A pair made of vanadium on the Si site and S on the C site in 4H-silicon carbide (4H polytype, charge 0, spin 3/2, on the quasi-cubic site of C and the quasi-cubic site of Si, about Cs symmetry, nucleus: Si with 4 C at 1.83 to 1.93 Å, 2.71 Å from the atom with the most spin, mean of 2 alike) was studied in DD-PBE0 on HSE06 geometries (remark: the isotropic part lacks core polarization), where its Fermi-contact hyperfine coupling a for silicon-29 equals -8.90 MHz and its anisotropic HF interaction constant b for ²⁹Si (defined by A∥ = a + 2b) equals -0.42 MHz.

The In_Si–C_Si pair in silicon (Si) (charge 0, spin 1/2, about Cs symmetry, nucleus: Si with 4 Si at 2.36 Å, 3.78 Å from the atom with the most spin, mean of 2 alike, the lower in isotropic coupling's size of 2 such) was studied in PBEsol on HSE06 geometries (remark: the cell is far too small for this state; the isotropic part lacks core polarization), where its Fermi-contact hyperfine coupling a for silicon-29 equals -1.76 MHz and its anisotropic HF interaction constant b for ²⁹Si (defined by A∥ = a + 2b) equals -1.70 MHz.